Simulation summary

1. GaAs, molybdenum interstitial, M_tot = 1 μ_B at q = +1, M_tot = 0 μ_B at q = 0: HISS (remark: such barriers missed their lab check, and real ones can be far lower) E_b,n (classical, CC diagram, q = +1 before capture) 0.49 eV, E_b (Marcus), electron capture, q = +1 0.26 eV, hole capture barrier from Marcus theory (initial charge state 0) 1.20 eV